{"compound": "SiMe2(NMe2)2 adsorbed on hydroxylated bixbyite In2O3(111), with 3.4 bridging OH per nm²", "system": "associative (non-dissociative) adsorption at 0.56 nm⁻²", "method": "r2SCAN+rVV10", "distortion energy of the surface on adsorption [eV]": 0.14, "adsorbate contribution to the deformation energy [eV]": 0.28, "interaction energy between the distorted adsorbate and distorted surface [eV]": -1.55, "E_ads,nl (nonlocal dispersion part of the adsorption energy) [eV]": -0.52}
{"compound": "amorphous oxide with a metal composition of In:Ga:Zn = 3:1:2", "system": "O atom (bonded to 1 In, 1 Ga and 1 Zn; 3.92 Å from the defect) at an O vacancy with one H 4.4 Å away (charge -1; as H on metal; the missing O was bonded to 3 In; the metals nearest to the vacant site are In at 1.5 Å, In at 2.2 Å, Ga at 2.5 Å, In at 2.7 Å and In at 3.5 Å)", "method": "r²SCAN", "remark": "such values missed their lab check; a learned potential made the glass; it may ionize in a larger cell; metals trap two of the electrons, and in HSE06 such forms are almost never as stable as charge +1; includes a lasting rearrangement of the glass", "C_Q (e²qQ/h) of ¹⁷O [MHz]": 5.21, "asymmetry parameter of the nuclear quadrupole interaction": 0.66}
{"compound": "the gas-phase abstraction CoCl2 + SiCl3 → CoCl + SiCl4", "method": "PBE0-D3(BJ)//ωB97X-D3(BJ)", "remark": "the same calculation in ωB97M-V missed its lab check on transition metals' reaction enthalpies", "enthalpy change from reactants to products at 298 K [kJ mol⁻¹]": -45.6}
{"compound": "HfO2(001) (monoclinic, clean surface)", "system": "ordered monolayer of the thiol C6H5F9S (R-SH → RS* + H*, R = 1H,1H,2H,2H-perfluorohexyl, H* on a surface anion), molecular coverage 2.53 nm⁻², 2 per periodic cell", "method": "optB88-vdW on rev-vdW-DF2 geometries", "remark": "this kind of calculation missed its lab check; such changes were mostly too negative; the surface may rebuild to a lower form", "coating-induced work function change Δφ from the vacuum level shift under flat-band conditions [eV]": -0.12}
{"compound": "heavily doped AlSb (F-43m) with 3.12% substitution of Al by C ([C] = 5.4×10²⁰ cm⁻³)", "system": "ordered neutral dopants, r2SCAN+rVV10 lattice parameters of the pristine host, spin-orbit coupling neglected", "method": "HSE06 on r2SCAN geometries", "remark": "not checked against measurements; one dopant per cell can't show mixed charge states", "host-band free-carrier count per dopant": 0.00}
{"compound": "Mo at the symmetric Σ9 (114)[1-10] tilt GB in W (bcc)", "system": "number of solute atoms per unit GB area = 1.17 nm⁻²", "method": "RPBE", "remark": "the same calculation in r2SCAN missed its lab check", "segregation energy at the most stable site, relative to the most stable site in bulk W (negative = bound) [eV]": -0.18}
{"compound": "wurtzite aluminum nitride", "system": "interstitial O (O_i), μ_tot(q = +1) = 1 μB, μ_tot(q = 0) = 0 μB", "method": "HSE", "remark": "the same atoms are lower as another defect; from an extrapolated curve; such barriers missed their lab check, and real ones can be far lower", "classical hole trapping barrier from configuration-coordinate potential energy curves, defect charge 0 before capture [eV]": 0.03, "Eb (Marcus), hole capture, q = 0 [eV]": 0.02}
{"compound": "fluorine-terminated (0001) surface of α-quartz SiO2 (9.7 F atoms per nm²)", "system": "etch step (*O)SiF3 + ClF3(g) → *OClF2 + SiF4(g) (ClF3 breaking the last Si-O back bond; once the site has reacted with 1 HF), 1.44 nm² slab model", "method": "r2SCAN+rVV10", "remark": "the saddle covers only a later part of the step; so low a frequency is only rough", "lower bound on the magnitude of the TS imaginary frequency [1/cm]": 75}
{"compound": "AlH(CH3)2Cl_ads → Al(CH3)2Cl_ads + H_ads on aluminum-terminated NiAl(100)", "method": "harmonic transition-state theory on rev-vdW-DF2", "remark": "this method missed its lab check on barriers", "log10 of the site-normalized backward rate constant in s⁻¹ at unit coverages, 300 °C": 5.8}
{"compound": "Sn_6 cluster on an h-BN monolayer", "system": "most stable cluster geometry obtained, surface reaction not included", "method": "HSE06+D3(BJ)//r2SCAN+rVV10", "remark": "the same calculation in r2SCAN+rVV10 missed its lab check", "−E_form per atom of the adsorbed cluster, relative to isolated adatoms (positive = stable) [eV]": 2.19, "E_bind per atom, free-atom reference (positive = stable) [eV]": 2.78, "E_4 + E_2 − EN (adsorbed clusters, N the total number of atoms) [eV]": 3.57}
{"compound": "rutile (titania)", "system": "Cu atom occupying a Ti lattice site (CuTi), μ_tot(q = 0) = 3 μB, μ_tot(q = -1) = 2 μB", "method": "HSE06 + one-dimensional multiphonon theory", "remark": "the same atoms are lower as another defect; depends on the cell's size; the host also self-traps holes; from an extrapolated curve; other routes probably dominate; such values missed their lab check badly, and real capture can be far faster", "direct multiphonon-emission cross section for valence-band hole capture at 300 K, q = -1 [cm²]": 9e-16, "direct multiphonon-emission cross section for valence-band hole capture at 150 K, q = -1 [cm²]": 1.2e-16, "direct multiphonon-emission cross section for valence-band hole capture at 450 K, q = -1 [cm²]": 2.2e-15, "hole trapping coefficient at 300 K via direct multiphonon emission, trap charge state -1 prior to capture [cm³/s]": 6.5e-09, "Ea of the hole-capture cross-section σp(T) around 300 K (initial charge state q = -1) [eV]": 0.07}
{"compound": "bare, unpassivated NiSi(010) (space group No. 62, Pnma setting, b shortest)", "system": "reacted HfI4 (split into HfI2 (on Ni and Si), I (on Ni) and I (on Si)), coverage 0.89 × 10¹⁴ cm⁻²", "method": "r2SCAN on r2SCAN+rVV10 geometries", "remark": "the thin slab distorts; the surface is metastable, as it has a lower form; other products may be lower", "Φ (with adsorbate) [eV]": 4.88}
{"compound": "ZB indium(III) phosphide", "system": "native P interstitial (P_i), charge +3, atom: P with 4 P at 2.36 to 2.38 Å, part of the defect", "method": "r2SCAN ΔSCF", "remark": "such values missed their lab check, which had only other elements; one k-point can split like atoms by about 0.3 eV", "initial-state component of the phosphorus 2p XPS chemical shift, referenced to the defect-free host [eV]": 3.20}
{"compound": "Si–Ge bond cleavage in SiH2(GeH3)-GeH3 (a cluster model of SiGe) by HF in aqueous solution", "system": "A-type (associative) path, +1 explicit H2O, 1 M etchant", "method": "ωB97M-V/C-PCM//B3LYP-D4", "remark": "this method missed its lab check; a structure keeps a stray imaginary mode", "product-complex free energy at 25 °C, referenced to the free reactants [kJ mol⁻¹]": -45.8}
{"compound": "extra O atom at an interstitial site near the amorphous HfO2/amorphous InGaZnO4 interface", "system": "0.7 Å into amorphous InGaZnO4 from interface 2, bonded to 1 Hf + 1 In + 1 O at charge +1 and to 2 Hf + 1 In at charge -2", "method": "HSE", "remark": "one site in one model; the defect moves or rebonds away from this site", "total spin magnetic moment (q = -2) [μB]": 0.00, "length of the shortest bond formed by the O atom, with In, charge state -2 [angstrom]": 2.057, "intrinsic atomic orbital (IAO) partial charge of O in charge state -2 [e]": -0.80}
{"compound": "N substituting for O near the a-Al2O3/a-InGaZnO4 interface", "system": "distance from interface 2 into the amorphous InGaZnO4: 6.6 Å", "method": "HSE", "remark": "one site in one model; the glass itself may hold the carrier; includes a wider rearrangement of the stack; an unsure charge correction; this method missed its lab check", "trap energy ET − EV for the +5/-1 transition, with respect to the a-InGaZnO4 valence band [eV]": 2.03}
{"compound": "the gas-phase abstraction Ru(CH2CHCHCH2)(PhEt) + NH2 → Ru(cyclo[C(CH2CH2)CHCHCHCHCH])(CH2CHCHCH2) + NH3", "system": "PhEt: ethylbenzene", "method": "PW6B95-D3(BJ)//ωB97X-D3(BJ)", "remark": "the same calculation in ωB97M-V missed its lab check on activation energies", "enthalpy of the doublet transition state relative to the separated reactants at 298 K [kJ mol⁻¹]": 19.9}
{"compound": "MoS2 monolayer missing one top S in every 16", "system": "etch step CH3Cl(g) → CH3 (near the surface, with no covalent bond to it) + Cl (on 3 Mo) (CH3Cl breaking its C-Cl bond), 1.40 nm² slab model", "method": "transition-state theory on HSE06-D3(BJ)//r2SCAN+rVV10", "remark": "not checked against measurements", "log10 of the reaction rate per free site in s⁻¹ from the gas phase at 1 Torr and 25 °C": -4.5, "log10 of the reaction rate per free site in s⁻¹ from the gas phase at 1 Torr and 250 °C": -1.5, "log10 of the reaction rate per free site in s⁻¹ from the gas phase at 1 Torr and 600 °C": 0.3, "base-10 logarithm of the first-order rate constant in s⁻¹ for reaction of the adsorbed reactant at 25 °C": -1.3, "base-10 logarithm of the first-order rate constant in s⁻¹ for reaction of the adsorbed reactant at 250 °C": 3.9, "base-10 logarithm of the first-order rate constant in s⁻¹ for reaction of the adsorbed reactant at 600 °C": 6.7}
{"compound": "baddeleyite (zirconium oxide)", "system": "Ta–Si defect pair (TaZr–SiZr), charge 0, spin 1/2, about C1 symmetry, nucleus: Si with 3 O at 1.66 to 1.69 Å, part of the defect and with the most spin", "method": "HSE", "remark": "this charge is never the stable one; the isotropic part lacks core polarization", "isotropic ²⁹Si hyperfine parameter A_iso [MHz]": -1624, "anisotropic ²⁹Si hyperfine constant b (A∥ = a + 2b) [MHz]": -60.3}
{"compound": "the reaction Co(tmeda)Cl2* → Co(CH3N(CH2)CH2CH2N(CH3)CH3)Cl2* + H* on Si-terminated CoSi2(111) precovered with 8.1 Cl per nm²", "system": "1.49 nm² cell, tmeda: tetramethylethylenediamine", "method": "harmonic transition-state theory on RPBE//rev-vdW-DF2", "remark": "the surface itself rearranges; the barrier may be far too high, as the path may not begin at the reactant's lowest pose; may be too fast, as any rise to the separated fragments isn't counted", "log10 k_fwd (s⁻¹) at 200 °C": -24.6, "log10 k_fwd (s⁻¹) at 300 °C": -18.3, "log10 k_fwd (s⁻¹) at 400 °C": -13.9}
{"compound": "zinc-blende GaAs", "space_group": "F-43m", "system": "interstitial Co, charge +1, spin 1, about Td symmetry, nucleus: Co with 4 Ga at 2.57 Å and 6 As at 2.83 Å, part of the defect and with the most spin", "method": "DD-PBE0 on HSE06 geometries", "remark": "not checked against measurements", "cobalt-59 electric quadrupole coupling constant eQV_zz/h [MHz]": 0.00}
{"compound": "amorphous In-Zn oxide (In:Zn = 1:2)", "system": "Zn atom (with a share of the trapped electrons; neighbours O at 1.95, 2.01 and 2.07 Å; nearest metal Zn at 2.53 Å; 1.65 Å from the defect) at an O vacancy (charge 0; the missing O was bonded to 1 In and 3 Zn; nearest metals Zn at 1.5 Å, Zn at 1.7 Å, Zn at 1.8 Å, In at 2.8 Å and In at 2.9 Å)", "method": "r²SCAN", "remark": "such values missed their lab check; a learned potential made the glass", "nuclear quadrupole coupling constant C_Q of ⁶⁷Zn [MHz]": 10.0, "asymmetry parameter of the nuclear quadrupole interaction": 0.53}
{"compound": "wurtzite gallium(III) nitride", "system": "vacancy–Sn defect pair (VN–SnGa), ground-state structure at each charge state q", "method": "r²SCAN", "remark": "not checked against measurements", "P_min (q = +1, EF at VBM), lowest principal value of the elastic dipole tensor Pij (P > 0 for expansion) [eV]": 2.0, "intermediate principal value of the force dipole tensor (elastic dipole, positive for dilation of the crystal) in the +1 charge state, EF at the valence band top [eV]": 5.4, "maximum eigenvalue of the elastic dipole tensor Pij for q = +1 and EF = E_VBM (positive = expansive) [eV]": 11.9}
{"compound": "α-aluminium oxide", "space_group": "#167", "system": "H–Y defect pair (H_i–Y_Al), ground-state structure at each charge state q", "method": "HSE", "remark": "not checked against measurements", "(1-/1+) defect level above the top of the valence band [eV]": 5.26, "pressure dependence of the (+1/-1) level above EV, d(ET − EV)/dP [meV/GPa]": 7, "rate of change with pressure of EC − ET for the (+1/-1) level [meV/GPa]": 44}
{"compound": "(001) face of silicon (2×1 structure, rest of the surface covered with H)", "system": "band of the Si-H stretch of SiH3 bonded to Si (mixed with the Si-H stretch of SiH3 bonded to C; one mode per cell) at the reacting site after the step Si2H6(g) → SiH3* + SiH3* (at the two atoms of one dimer (bare Si and bare C)), A_cell = 2.4 nm²", "method": "rev-vdW-DF2", "remark": "the product may have lower forms", "wave number (harmonic) [1/cm]": 2135}
{"compound": "slab model of the monoclinic Hf0.5Zr0.5O2 (101) surface (P21/c, free-standing, 8 cation layers)", "system": "Hf planes alternating with Zr planes, H2O coverage: 2 per 41 Å² cell on each face", "method": "r2SCAN+rVV10", "remark": "not checked against measurements; sensitive to the arrangement of H; the k-mesh can miss a band edge", "ionisation energy I (mean of top and bottom faces) [eV]": 7.12, "mean electron affinity of the two faces [eV]": 2.56, "calculated band gap (counting any surface states) [eV]": 4.56}
{"compound": "product complex of the gas-phase protolysis YCp3 + HCOOH → Y(HCOO)Cp2 + CpH", "system": "singlet spin state", "method": "ωB97X-D3(BJ)", "entropy relative to the separated reactants at 298 K and 1 bar [J/(mol K)]": -142.6, "sum of Hirshfeld atomic charges Σq over the fragment from reactant 1 [e]": 0.27}
{"compound": "O interstitial in 5:1:3 (In:Ga:Zn) amorphous In-Ga-Zn oxide", "system": "site hosting a peroxide anion at net defect charge 0, cation–O distances 2.03 Å (Zn), 2.18 and 2.65 Å (both In) for one atom, 2.10 and 2.16 Å (both In) for the other", "method": "HSE06 (relaxed in HSE06)", "remark": "a learned potential made the glass; not checked against measurements, and a related check on crystals missed; the RPA puts such levels lower in energy; one site in one model", "(2-/0) defect level below the bottom of the conduction band [eV]": 0.77}
{"compound": "the intermediate in the aqueous cleavage of the W-O bond of WO2(OH)-OWO2OH (a cluster model of WO3) by H3PO4", "system": "3 further explicit waters, etchant at 1 mol/L, a path on which the metal first binds the new group; at this point: with the bond whole and a new group other than water on the metal", "method": "B3LYP-D4/C-PCM", "W(central)–O(leaving) bond length [angstrom]": 1.857}
{"compound": "first transition structure in the reaction where the HF2⁻ anion cleaves the Si–N bond of Si(NH2)2(OH)–NHSiH3 (a molecular model of silicon nitride) in water", "system": "4 further explicit waters, etchant at 1 mol/L, associative path; at this point: Si-F forms", "method": "B3LYP-D4/C-PCM", "Si(central)–N(leaving) bond length [angstrom]": 1.704, "absolute value of the imaginary frequency [1/cm]": 143, "forming Si–F bond distance [angstrom]": 2.375, "angle of the bond being formed to the leaving-group bond [degrees]": 79}
{"compound": "ZB AlN containing 16.7% gallium and 16.7% yttrium (cation basis)", "system": "cell and ions relaxed to zero stress, single Al32Ga8Y8N48 SQS cell", "method": "r2SCAN+rVV10", "remark": "not checked against measurements", "lattice parameter a [angstrom]": 4.527}
{"compound": "Cr3Si (trichromium silicide)", "space_group": "#223", "system": "silicon atoms randomly occupying chromium lattice sites, 8% Cr-site defects, equivalent to 6.2 in every 100 lattice sites, spins initialized ferromagnetically", "method": "GGA-PBEsol", "ρ [g/cm^3]": 6.61, "volume dilatation referred to a perfect lattice of as many sites (uncertain by no less than 0.5 percentage points) [%]": 0.9}